DFT results

wurtzite Al0.75Sc0.25N with compensating vacancies on 4.17% of the cation sites and compensating vacancies on 4.17% of the N sites, stress-free, one quasi-random Al34Sc12N46 cell, single domain by DFT (LDA) -> piezoelectric charge coefficient (d33) 33.6 pm/V, piezoelectric charge coefficient (d31) -10.3 pm/V, piezoelectric charge coefficient (d15) -2.0 pm/V, d33,f (clamped film, along c) 18.86 pm/V
zinc- and silicon-codoped wurtzite AlN, with 16.7% and 16.7% of cation sites occupied, respectively, σ = 0, monodomain, single SQS configuration, Al32Zn8Si8N48 by DFT (r2SCAN) (remark: the same calculation in r2SCAN+rVV10 missed its lab check) -> piezoelectric charge coefficient (d33) 3.9 pm/V, piezoelectric charge coefficient (d31) -1.7 pm/V, piezoelectric charge coefficient (d15) -2.6 pm/V, d33,f (clamped film, along c) 2.95 pm/V